Simulation summary

## V_O + 2F defect close to the β-Ga2O3(-201)/amorphous Al2O3 interface, 1.1 Å into β-Ga2O3 from interface 1
DFT (r2SCAN) results
remark: one site in one model; not checked against measurements
passivation reaction energy (negative if exothermic) exchanging atoms with F2 molecules (Fermi level at mid-gap of β-Ga2O3): -5.94 eV
passivation reaction energy (negative if exothermic) from 2 HF, releasing H2 (Fermi level at mid-gap of β-Ga2O3): -0.31 eV

## V_S + F near the interface of amorphous Al2O3 on single-layer MoS2, 1.5 Å from interface 1 in monolayer MoS2
HISS results
remark: one site in one model; not checked against measurements
passivation ΔE referenced to molecular F2, midgap Fermi level of single-layer MoS2, negative if exothermic: -3.82 eV
passivation reaction energy (negative if exothermic) from HF, releasing 1/2 H2 (Fermi level at mid-gap of monolayer MoS2): -0.78 eV

## Al on Ga's site with added F near the interface of amorphous HfO2 on amorphous InGaZnO4, 1.0 Å into the amorphous InGaZnO4 from interface 1
DFT (r2SCAN) results
remark: one site in one model; the passivant doesn't stay bonded at the defect; includes a wider rearrangement of the stack; not checked against measurements
ΔE_pass relative to F2 molecules, EF at mid-gap of a-InGaZnO4 (negative = exothermic): -2.14 eV
reaction energy for passivating the defect with HF and liberating 1/2 H2, Fermi level at the middle of the amorphous InGaZnO4 band gap (exothermic negative): 0.68 eV

## an N vacancy with added 2 F near the interface of pseudomorphic Al0.25Ga0.75N on GaN(0001), 1.6 Å into the GaN from interface 1, the Ga face, (0001), of GaN against Al0.25Ga0.75N
DFT (r2SCAN) results
remark: one site in one model; not checked against measurements
passivation energy ΔE_pass w.r.t. molecular F2 at EF − E_VBM = Eg/2 in GaN (< 0 if exothermic): -6.99 eV
passivation reaction energy (negative if exothermic) from 2 HF, releasing H2 (Fermi level at mid-gap of GaN): -1.36 eV